crystal & symmetry & theory & volume [Å³ per atom] \\
\hline
HfTi$_2$S$_5$Se & P3m1 & r²SCAN+D3(BJ)+SOC & 20.7 \\